Simulation summary

Q: What does r²SCAN give for N on P's site next to a vacancy of P in zinc-blende InP (space group F-43m) (charge -1, atom: In with 1 N at 2.28 Å, 2 P at 2.63 to 2.76 Å and 1 In at 3.10 Å, 2.3 Å from the defect)?
A: The Bader charge of In (ground state) is 0.68 e and the change in the Bader charge of In (from the perfect crystal) is -0.14 e.

Task: estimate the r2SCAN on r2SCAN+rVV10 geometries result for a surface In atom (bonded to 5 O, and to N of the adsorbate; 1.3 Å below the adsorbate-free surface's top heavy atom) beside the adsorbed product of the step O-H* + SiH2(NEt2)2 → O-SiH2(NEt2)* + HNEt2 on bixbyite-phase In2O3(111) after hydroxylation, with 3.4 OH/nm² in bridging positions (0.56 nm⁻² coverage) (remark: the product may have lower forms).
Answer: Bader charge of In (ground state) 1.90 e and Bader charge of In (with the core hole, counting its charge) 2.30 e